formula & space group & theory & result \\
\hline
La3B2N5 & P21/c & r2SCAN & effective mass of electrons along the crystallographic c axis 0.69 m_e; electron effective mass along b 1.1 m_e; electron effective mass along the a axis 2.9 m_e \\
Ti2Pt2GeSi & Pm & r2SCAN & [101]-direction electron mass 0.60 m_e; electron effective mass along b 0.68 m_e; [10$\bar{1}$]-direction electron mass 0.69 m_e \\
Na8ZrSi6O18 & R-3m & r2SCAN & in-plane (ab) electron effective mass 0.57 m_e; effective mass of electrons along the crystallographic c axis 0.50 m_e \\
C11H12O2 & P-1 & r²SCAN+rVV10 & m$_e$* (6° from [1$\bar{1}$$\bar{1}$]) 1.7 m_e; m$_e$* (13° from [1$\bar{1}$1]) 6.9 m_e \\
monoclinic Be(BH$_4$)$_2$ & C2/c & r²SCAN+rVV10 & effective mass of electrons along the crystallographic c axis 0.46 m_e; electron effective mass along b 2.6 m_e; electron effective mass m* parallel to the reciprocal axis a* 7.0 m_e \\
orthorhombic FeSbO$_4$ & Cmmm & r²SCAN+U & electron effective mass along the a axis 0.42 m_e; effective mass of electrons along the crystallographic c axis 0.51 m_e; electron effective mass along b 1.0 m_e \\
In2VCl2F2 & C2/m & r²SCAN+U+rVV10 & electron effective mass along b 0.26 m_e; m$_e$* (4° from [10$\bar{1}$]) 1.8 m_e; m$_e$* (24° from [101]) 6.1 m_e \\
Rb2GdErS4 & P-3m1 & r²SCAN+rVV10 & in-plane (ab) electron effective mass 0.59 m_e; effective mass of electrons along the crystallographic c axis 0.96 m_e \\
rhombohedral Ba$_2$SbI & R$\bar{3}$m & r²SCAN+rVV10 & in-plane (ab) electron effective mass 0.41 m_e; effective mass of electrons along the crystallographic c axis 0.40 m_e \\
LiAl(CN2)2 & Pbcn & r2SCAN & electron effective mass along the a axis 0.45 m_e; electron effective mass along b 1.0 m_e; effective mass of electrons along the crystallographic c axis 3.6 m_e \\
triclinic PbV$_2$(P$_2$O$_7$)$_2$ & P$\bar{1}$ & r²SCAN+U & m$_e$* (9° from [01$\bar{1}$]) 8.6 m_e; electron effective mass at 9° from the normal to the bc plane 31 m_e \\
Ba2CdPuS5 & Cmc21 & r²SCAN+rVV10 & electron effective mass along the a axis 4.8 m_e; effective mass of electrons along the crystallographic c axis 44 m_e \\
monoclinic PaIBr$_6$ & C2/m & r²SCAN+rVV10 & conduction-band effective mass normal to the (001) plane 0.55 m_e; electron effective mass along the a axis 6.4 m_e \\
monoclinic TlSrBr$_3$ & P2$_1$/m & r²SCAN+rVV10 & electron effective mass along b 0.48 m_e; effective mass m$_n$* for electrons 19° away from the c axis 0.51 m_e; electron effective mass at 19° from the normal to the bc plane 1.1 m_e \\
Sr2SnS4 & P21/m & r²SCAN+rVV10 & electron effective mass along b 0.42 m_e; effective mass m$_n$* for electrons 4° away from the c axis 0.49 m_e; electron effective mass at 4° from the normal to the bc plane 0.99 m_e \\
orthorhombic ZnP & Pbca & r2SCAN & electron effective mass along b 0.28 m_e; effective mass of electrons along the crystallographic c axis 0.32 m_e; electron effective mass along the a axis 0.36 m_e \\